{"formula": "ScNi4B4", "sg": "P42/nmc", "xc": "r2SCAN meta-GGA", "real part ε1 of the complex permittivity for 633 nm light": -1.5, "imaginary permittivity ε″ at 633 nm": 23}
{"formula": "Pd6AgAu2", "sg": "C2/m", "xc": "r2SCAN meta-GGA", "unscreened Drude plasma frequency ħω_p [eV]": 4.58, "unscreened plasma energy (minimum over polarisation directions) [eV]": 4.17, "negative of the ratio of the real to the imaginary part of the permittivity at 633 nm": 0.61, "solar absorptance at zero transmittance [%]": 31, "visible transmittance T_vis at a film thickness of 10 nm [%]": 27, "hyperbolic bandwidth [eV]": 0.00}
{"formula": "Ru5AuAl6", "sg": "No. 71", "xc": "r2SCAN meta-GGA", "elastic constant C44 [GPa]": 123, "elastic constant C55 [GPa]": 129, "elastic constant C66 [GPa]": 113}
{"formula": "Sr2Ca5Mg", "sg": "No. 139", "xc": "r2SCAN meta-GGA", "magnetic moment per atom [μB per atom]": 0.00}
{"formula": "CrRh2Zn", "sg": "No. 225", "xc": "r2SCAN meta-GGA", "unscreened plasma frequency [eV]": 2.31, "RMS Fermi velocity [×10⁵ m/s]": 2.71, "product of electrical resistivity ρ and carrier mean free path λ [×10⁻¹⁶ Ω m²]": 33.9}
{"formula": "FeNiRhGa", "sg": "F-43m", "xc": "r2SCAN meta-GGA", "magnetic moment per atom [μB per atom]": 1.04}
{"formula": "Ta3Te4", "sg": "C2/m", "xc": "r2SCAN meta-GGA", "(ρλ)_max (worst transport axis) [×10⁻¹⁶ Ω m²]": 44.7}
{"formula": "Tl4PoBr2", "sg": "No. 122", "xc": "r2SCAN+rVV10", "energy above hull (E_hull) [meV atom⁻¹]": 26, "cohesive energy [eV/atom]": 2.75, "crystallographic density Dx [g/cc]": 8.21, "formation energy per atom including spin-orbit coupling [eV/atom]": -0.548}
{"formula": "Sr2MgPt3Zn4", "sg": "P-4m2", "xc": "r2SCAN meta-GGA", "elastic constant C11 [GPa]": 105, "elastic constant C12 [GPa]": 56.7, "elastic constant C13 [GPa]": 76.7, "elastic constant C33 [GPa]": 114, "elastic constant C44 [GPa]": 30.0, "elastic constant C66 [GPa]": 26.7}
{"formula": "Li3Co2H9", "sg": "No. 194", "xc": "r2SCAN shifted to the HSE06 gap", "no(589 nm)": 2.00, "refractive index n in the crystallographic c direction at λ = 589 nm": 2.16}
{"formula": "KCeAuSe3", "sg": "No. 63", "xc": "r2SCAN+rVV10", "energy above hull (E_hull) [meV atom⁻¹]": 3, "cohesive energy [eV/atom]": 4.24, "crystallographic density Dx [g/cc]": 6.29, "formation energy per atom including spin-orbit coupling [eV/atom]": -1.382}
{"formula": "KGa2UCl8", "sg": "No. 10", "xc": "r2SCAN+rVV10", "conduction-band density-of-states effective mass [mₑ]": 21, "effective conduction band density of states (300 K) [cm^-3]": 2.5e+21, "CB1–CB2 separation within the CBM spin channel [eV]": 0.00, "valence-band hole effective mass [mₑ]": 4.6, "effective hole mass in the layer plane [mₑ]": 4.2, "valence-band density-of-states effective mass [mₑ]": 4.9}
{"formula": "Mg4InGa2", "sg": "R-3m", "xc": "r2SCAN meta-GGA", "hyperbolic bandwidth [eV]": 0.00, "average interband dielectric loss factor ε″ over the 800–2500 nm band": 55}
{"formula": "NdNiIn", "sg": "No. 189", "xc": "r2SCAN meta-GGA", "K0 [GPa]": 84}
{"formula": "Ta3Mo", "sg": "No. 71", "xc": "r2SCAN meta-GGA", "K0 [GPa]": 218}
{"formula": "KHg", "sg": "P-1", "xc": "r2SCAN meta-GGA", "NN Hg–Hg separation [angstrom]": 2.99, "distance between the nearest potassium and mercury atoms [angstrom]": 3.56}
{"formula": "La6CoRhIn2", "sg": "No. 2", "xc": "r2SCAN meta-GGA", "electric field gradient (EFG) Vzz at cobalt nuclei [×10²¹ V/m²]": -8.52, "EFG asymmetry parameter η at the Co site": 0.04, "magnitude of the Co quadrupole coupling constant [MHz]": 86.5, "highest zero-field quadrupole resonance frequency of the Co nuclei [MHz]": 18.5, "electric field gradient (EFG) Vzz at rhodium nuclei [×10²¹ V/m²]": 1.92, "EFG asymmetry parameter η at the Rh site": 0.36}
{"formula": "Ba3AmTa2O9", "sg": "P-3m1", "xc": "r2SCAN meta-GGA", "E_form [eV/atom]": -3.23}
{"formula": "BaRhSnGe2", "sg": "I4mm", "xc": "r2SCAN meta-GGA", "modulus of rigidity (G) [GPa]": 38.9, "Young's modulus E [GPa]": 100, "Poisson's ratio": 0.29, "crystallographic density Dx [g/cc]": 7.27, "bulk modulus (K) [GPa]": 79.8, "Ranganathan–Ostoja-Starzewski anisotropy index": 0.00}
{"formula": "Na2(NH3)8P3H3", "sg": "P21/m", "xc": "r2SCAN+rVV10", "energy above hull (E_hull) [meV atom⁻¹]": 0.0, "cohesive energy [eV/atom]": 3.22, "crystallographic density Dx [g/cc]": 1.23}
{"formula": "C19H13ClO", "sg": "No. 7", "xc": "r2SCAN+rVV10", "average Bader charge of C [e]": 0.03, "average Bader charge of H [e]": 0.07, "average Bader charge of O [e]": -1.20, "average Bader charge of Cl [e]": -0.27}
{"formula": "MoPt2-type WPt2", "xc": "r2SCAN meta-GGA", "average Bader volume per W atom [Å3]": 13.0, "average Bader volume per Pt atom [Å3]": 16.3}
{"formula": "AgV2S4", "sg": "No. 12", "xc": "r2SCAN meta-GGA", "average Bader charge of Ag [e]": 0.55, "average Bader charge of V [e]": 1.55, "average Bader charge of S [e]": -0.91}
{"formula": "TlHgRuCl6", "sg": "No. 5", "xc": "r2SCAN+rVV10", "average Bader charge of Tl [e]": 0.80, "average Bader charge of Hg [e]": 0.90, "average Bader charge of Ru [e]": 1.24, "average Bader charge of Cl [e]": -0.49}